Calculated properties

Task: estimate the PET-OMat-S (machine-learned potential) result for Fe2Se4Zn (C2/m) (remark: doubtful: it relaxed to a cell whose proportions differ from the given one's by over 8%).
Answer: formation energy -0.2 eV/atom